Simulation summary

Q: What does LAK give for the Cl_O substitutional defect in the TaN(001)/m-HfO$_{2}$(001)/TaN(001) heterostructure (at interface 1, 2.2 Å away from the last atomic plane of the electrode, bonded to 2×Hf and 1×Ta, 7.5×10¹³ cm⁻²) (remark: one site in one model; not checked against measurements)?
A: The E$_{f}$ at the electrode's E$_{F}$ (Cl$_{2}$ and O$_{2}$ molecule references) is 5.09 eV.

Q: What does HSE06 give for interstitial O in a stack of amorphous Al2O3 between TiN(001) electrodes (7.4 Å from the electrode's outer plane at interface 1, in the amorphous Al2O3, 8.6×10¹³ per cm²) (remark: one site in one model; includes another atom's leaving its site; includes a wider rearrangement of the stack; a lone defect's would differ; only one void was searched; not checked against measurements)?
A: The E$_{form}$ (E$_{F}$ = electrode Fermi level, μ referenced to molecular O$_{2}$) is -5.29 eV.

Task: estimate the HSE06 result for N_O in a-HfO$_{2}$ between ruthenium electrodes with (0001) surfaces (within the amorphous HfO$_{2}$ layer, d = 9.3 Å from the electrode's outermost plane, interface 1, 3 Hf neighbours, 10.5×10¹³ cm^-2) (remark: one site in one model; includes a wider rearrangement of the stack; includes a false magnetism of the electrode; far spins add noise; not checked against measurements).
Answer: E$_{f}$ at the electrode's E$_{F}$ (N$_{2}$ and O$_{2}$ molecule references) 4.14 eV

Task: estimate the LAK result for La occupying one Zr lattice site in an orthorhombic-phase Hf$_{0.5}$Zr$_{0.5}$O$_{2}$ stack with TiN(111) top and bottom electrodes and excess O at an areal density of 5.6 nm⁻² (sheet concentration 6.3×10¹³/cm², in orthorhombic Hf$_{0.5}$Zr$_{0.5}$O$_{2}$ at a position bonded to 7 oxygen atoms, 5.2 Å off the electrode's outermost atomic layer at interface 1) (remark: one site in one model; not checked against measurements).
Answer: formation energy for an electron chemical potential equal to the electrode Fermi level, using double-hcp La and hcp Zr as elemental references -0.32 eV

Q: What does r2SCAN give for O on N's site in a stack of monoclinic HfO2(010) between TiN(001) electrodes with 3.7 more O per nm² (4.2 Å deep in the electrode from interface 1, site with 6 Ti nearest neighbours, areal density 9.4×10¹³ cm⁻²) (remark: one site in one model; not checked against measurements)?
A: The E$_{f}$ at the electrode's E$_{F}$ (O$_{2}$ and N$_{2}$ molecule references) is -1.64 eV.

Task: estimate the r2SCAN result for the O vacancy in W(110)/a-HfO$_{2}$/W(110) with Δn_O = +6.2 nm⁻² (at interface 1, 1.5 Å away from the last atomic plane of the electrode, bonded to 1×Hf and 2×W, 8.8×10¹³ cm⁻²) (remark: one site in one model; not checked against measurements).
Answer: E$_{form}$ (E$_{F}$ = electrode Fermi level, μ referenced to molecular O$_{2}$) 4.29 eV, oxygen scavenging energy of this site, with the O ending as an interstitial in the electrode interior (negative = favorable) 4.36 eV and reaction energy for moving this site's oxygen atom to the nearer interface (negative = exothermic) 0.27 eV

Task: estimate the LAK result for interstitial H in a stack of monoclinic HfO2(010) between Mo(110) electrodes with 5.6 more O per nm² (electrode side of interface 1, 3.3 Å from the interface, 9.4×10¹³ /cm²) (remark: one site in one model; not checked against measurements).
Answer: E$_{form}$ (E$_{F}$ = electrode Fermi level, μ referenced to molecular H$_{2}$) 0.49 eV

Task: estimate the r2SCAN result for interstitial H in a stack with an a-SiO$_{2}$ dielectric and Pt(111) top and bottom electrodes (10.4 Å from the electrode's outermost atomic layer at interface 1, in the amorphous SiO$_{2}$, 9.9×10¹³ cm⁻²) (remark: one site in one model; a lone defect's would differ; only one void was searched; not checked against measurements).
Answer: E$_{form}$ (E$_{F}$ = electrode Fermi level, μ referenced to molecular H$_{2}$) 1.31 eV